| formula | symmetry | method | direction-averaged hole mass [m₀] |
|---|---|---|---|
| Pb2P2Se6 (lead hexaselenohypodiphosphate) | R-3 | r2SCAN+rVV10, averaged at 300 K | 0.75 |
| Cu2 Ge1 Se4 Sr1 | Ama2 | r2SCAN+rVV10, averaged at 300 K | 1.04 |
| Br4 Ca1 Te2 Y2 | C2/m | r2SCAN+rVV10, averaged at 300 K | 0.75 |
| In1 Rb1 Te2 | I4/mcm | r2SCAN+rVV10, averaged at 300 K | 0.84 |